DFT results

Formula	Space group	Theory	Remark	Result
rhombohedral Al4IrRh2Ni	R-3m	r2SCAN	-	formation energy -0.97 eV/atom
cubic Au2HfMg	Fm-3m	r2SCAN	-	formation energy -0.59 eV/atom
tetragonal Zn2HoTbAs2O2	P4mm	r2SCAN	-	mean Bader charge (Tb) 2.09 e; mean Bader charge (Ho) 2.10 e; mean Bader charge (Zn) 0.51 e; mean Bader charge (As) -1.21 e; mean Bader charge (O) -1.40 e
cubic ZnZr3N	Pm-3m	r2SCAN	-	formation energy -0.90 eV/atom
Yb3B5O12	Pmna	r2SCAN	-	other spins edge below the valence band top 0.27 eV; other spins edge above the conduction band bottom 5.14 eV
orthorhombic ordered Pd3Te0.5Se0.5	Amm2	r2SCAN	-	resistivity times mean free path along worst axis 25.2 ×10⁻¹⁶ Ω m²
tetragonal PdNbTa	I4mm	r2SCAN	-	reflectance (450 nm) 57 %; reflectance (550 nm) 60 %; reflectance (633 nm) 63 %; reflectance (650 nm) 63 %
TiIrGa2	Cmcm	r2SCAN	-	states at the Fermi level per eV per atom of its element (Ti 3d) 0.93; states at the Fermi level per eV per atom of its element (Ir 5d) 0.33; states at the Fermi level per eV per atom of its element (Ga 4s) 0.014; states at the Fermi level per eV per atom of its element (Ga 4p) 0.15
trigonal ErGdO2Se	P3m1	r2SCAN	-	hole mass (in the ab plane) 0.58 m_e; hole mass (along c) 4.5 m_e
monoclinic Mo2YBa3O9	Cm	r2SCAN+U	-	electrons per atom (filled shells, O 2p) 5.0; band centre from the valence band top (filled shells, O 2p) -3.55 eV
cubic Mg23Y6S	Fm-3m	r2SCAN	metallic, and in good metals electrons carry most of the heat	bulk over shear modulus 1.80; longitudinal sound speed 5.53 km/s; transverse sound speed 3.12 km/s; mean sound speed 3.47 km/s; Debye temperature 358 K; minimum lattice thermal conductivity 0.79 W/(m K)
orthorhombic AmCuRaS3	Cmcm	r2SCAN	-	site moments (Cu) -0.07 μB; site moments (Am) 5.88 μB
weberite GaCuNa2F7	-	r2SCAN+U	-	volume 12.2 Å³/atom
trigonal ZrRb2As2S6	P-3	r2SCAN+rVV10	-	electron effective mass 2.20 m_e
monoclinic NpAg2K2Te4	C2/m	r2SCAN+rVV10	-	formation energy -0.93 eV/atom
orthorhombic ZnPt3Mg2	Cmmm	r2SCAN	-	field gradient Vzz (Zn) -2.10 ×10²¹ V/m²; field gradient's asymmetry (Zn) 0.04; quadrupole coupling size (Zn) 6.19 MHz; highest NQR line (Zn) 1.86 MHz